Simulation summary

## Pb₃CdS₂Se₂ (R3m), -2.25% biaxial strain in the (11-20) plane, other dimensions held
vdW-DF-cx results
calculated band gap: 0.48 eV

## germanium disulfide (GeS₂) (I4̄2d), -1% biaxial strain in the (100) plane
DD-RSH-CAM results
calculated band gap: 4.41 eV
measured: unstrained GeS2 (amorphous): optical gap = 3.15 eV